gas-phase ligand exchange Ru(acac)2(CO)2 + SiH2I2 → Ru(acac)I(CO)2 + SiH2IOC(CH3)(CHC(CH3)(O)), acac: acetylacetonate by PW6B95-D3(BJ)//ωB97X-D3(BJ) (remark: not checked against measurements) → reaction enthalpy ΔHr (298 K) 20.2 kJ mol⁻¹
clean Si(001)-(2×1) with a top layer of As, reaction Ga (adatom) + As (top layer) → Ga (top layer) + As (adatom) (an adatom's exchange into the top layer), lateral cell area of 2.36 nm² by transition-state theory on RPBE//r2SCAN+rVV10 (remark: not checked against measurements) → log10 k (k in s⁻¹) at 400 °C 1.4, log10 k (k in s⁻¹) at 600 °C 4.0, log10 k (k in s⁻¹) at 800 °C 5.6, log10 k (k in s⁻¹) at 1000 °C 6.7
gas-phase dissociative electron attachment e⁻ + Hf(NiPr2)(OMe)3 → Hf(OMe)3⁻ + NiPr2 by B2GP-PLYP-D3(BJ)//ωB97X-D3(BJ) (remark: not checked against measurements) → 0 K thermochemical threshold energy 3.72 eV
amorphous In-Zn-O with In:Zn = 1:3, O atom (bonded to 1 In and 3 Zn; 3.32 Å from the defect) at an O vacancy with one H 3.4 Å away (charge -1; as H on metal; the missing O was bonded to 3 In and 1 Zn; the metals nearest to the vacant site are In at 1.7 Å, Zn at 2.0 Å, Zn at 2.2 Å, Zn at 2.7 Å and Zn at 3.0 Å) by LAK on r2SCAN geometries (remark: such values missed their lab check; a learned potential made the glass; it may ionize in a larger cell; metals trap two of the electrons, and in HSE06 such forms are almost never as stable as charge +1) → C_Q(¹⁷O) 2.86 MHz
orthorhombic TiSi2 (titanium disilicide) (space group Fddd), self-supporting film (orientation (111), thickness 1.24 nm), shortest axis a, longest axis c, slab of 20 atomic planes terminated by Si on both sides, cut 0.28 Å above the next Si plane, top face carrying an ordered H layer at 4.4 atoms nm⁻² by RPBE on rescaled r2SCAN geometries (remark: not checked against measurements; for the clean film: partly reconstructed from the ideal cut) → [E(slab + n H) − E(slab) − (n/2) E(H2)]/n without ZPE -0.16 eV
initially clean GaAs(110) surface with Cl added to a coverage of 3.0 × 10¹⁴ cm⁻², recoil ejection of As from the surface, kick along the outward normal to the As atom, which has 2 As-Ga and 1 As-As bonds to the surface and lies 0.50 Å below the highest atom, 1.35 nm² cell at 0 K by r2SCAN+rVV10 on r2SCAN geometries (remark: not checked against measurements) → energy required to fully detach neutral As without re-optimisation of any atomic positions 5.27 eV
hexagonal germania, (Al_{Ge} + H_{i}) complex, lowest-energy configuration for each charge state by HSE06 (remark: not checked against measurements) → formation energy change ΔE_form of the defect in charge state 0 for a -1.5% hydrostatic change in cell volume 21 meV, formation energy change ΔE_form of the defect in charge state 0 for a +1.5% hydrostatic change in cell volume -23 meV, change in defect formation energy at -2% biaxial strain in the (001) plane for charge state 0 39 meV, change in defect formation energy at +2% biaxial strain in the (001) plane for charge state 0 -55 meV, change in defect formation energy at -1% strain under uniaxial stress along [100] for charge state 0, most favorable orientation -10 meV, change in defect formation energy at +1% strain under uniaxial stress along [100] for charge state 0, most favorable orientation -25 meV
cubic ZnSe (zinc selenide) (space group F-43m), stretched along [111], otherwise unconstrained by PBEsol → true stress at 1% tensile strain 0.98 GPa, true stress at 2.5% tensile strain 2.46 GPa, true stress at 5% tensile strain 4.84 GPa, true stress at 7.5% tensile strain 7.04 GPa, true stress at 10% tensile strain 8.92 GPa, true stress at 12.5% tensile strain 10.2 GPa
AlN (aluminum nitride), (Be_{Al} + Zr_{Al}) complex, charge 0, atom: Be with 4 N at 1.78 to 1.92 Å, part of the defect by PBEsol ΔSCF on r2SCAN geometries (remark: such values missed their lab check, which had only other elements) → Be 1s XPS chemical shift vs. Be on the Al site (q = -1) 0.61 eV
scandium at a coherent Σ3 (111)[1-10] twin boundary in face-centered cubic copper, substitutional at Cu site, 3.01 solute atoms/nm² by PBEsol + Landauer transport (remark: the same calculation in r2SCAN missed its lab check on pure metals' clean boundaries; the solute hardly binds there; the solute's site lies off the boundary plane; may not be converged) → increase in resistance-area product over the clean boundary 0.254 fΩ m², resistance–area product (RA) 0.280 fΩ m², average reflection probability R 23.8 %, Landauer conductance per unit area 0.8486 ×10¹⁵ S/m²
α-cristobalite SiO2(101) with 2.4 OSiMe3 and 2.4 OH per nm², C atom (in a molecule with no bond to the surface; bonded to 3 H and O; one of 3 alike) of intact adsorbed Si(nPr)(OMe)3, coverage 0.61 per nm² by r2SCAN ΔSCF on r2SCAN+rVV10 geometries (remark: its lab check passed, but had no case like this; one of several forms of this termination) → BE(C 1s) relative to E_vac of the surface prior to adsorption (single-line experimental calibration) 291.23 eV
cubic HfC (hafnium carbide) (space group Fm-3m), W_{Hf} center by optB86b-vdW on r2SCAN geometries (remark: not checked against measurements) → heat of solution of tungsten (references: bulk W and bulk Hf) 1.85 eV
nitrogen-on-oxygen substitutional defect in amorphous indium-gallium-zinc oxide (In:Ga:Zn molar ratio of 5:1:3), O site, originally CN = 3 with r(O–Zn) = 1.91, 1.99 Å and r(O–In) = 2.25 Å by DD-PBE0 (remark: a learned potential made the glass; not checked against measurements, and a related check on crystals missed; a single hole may be bound too weakly; one site in one model) → donor ionization energy (+/0) 0.26 eV
Ge (germanium), (Al_{Ge} + N_{Ge}) complex, at the measured lattice, charge -1, spin 1/2, about Cs symmetry, nucleus: Ge with 4 Ge at 2.44 to 2.45 Å, 2.45 Å from the atom with the most spin, mean of 2 alike by DD-PBE0 on HSE06 geometries (remark: this charge is never the stable one) → Voronoi spin population of the atom 0.044 electrons
cubic SiC (silicon carbide) (space group F-43m), As_Si at the Si core of the Lomer edge dislocation, Burgers vector 1/2⟨110⟩, line along ⟨110⟩, glide plane (001), core structure: 5/7 ring, one defect per 12.3 Å of line by r2SCAN (remark: the crystal between the cell's cores is strongly sheared) → shortest interatomic distance to As at the core in charge state +1 1.87 Å, Löwdin charge on As at the dislocation core in charge state +1 0.86 e, separation between the most favourable binding site and the centre of the dislocation core in charge state +1 2.4 Å, percentage excess in Voronoi volume, in the pristine core, at its preferred site in charge state +1 13.5 %
dissociation of adsorbed SiH2Cl2 into SiH2Cl* and Cl* on the Ni/Si-terminated (111) surface of NiSi at a Cp precoverage of 1.9 nm⁻², lateral cell area: 1.54 nm² by r2SCAN+rVV10//rev-vdW-DF2 (remark: the same calculation in rev-vdW-DF2 missed its lab check on clean surfaces' barriers; getting through the layer probably has a higher barrier; only an estimate, as no saddle converged; the clean surface's cell may differ in width; the clean surface's value is doubtful; it binds differently on the clean surface; the top lies below the separated reactants or products) → TS energy shift, covered minus clean surface, gas-referenced -0.36 eV